URbO₃Cl (P2₁/m) (+3% strain along the [100] axis, no transverse cell relaxation) was studied in PBEsol (remark: without LO-TO splitting), where its top zone-centre optical mode equals 815 cm-1.

Within OFR2, niobium cobalt nickel silicide (NbCo₂NiSi₅) (P3m1) (in the HfCo₂NiSi₅ lattice) is found to have a density of states N(E) averaged over approximately E_F ± 0.2 eV of 0.249 states/eV per atom.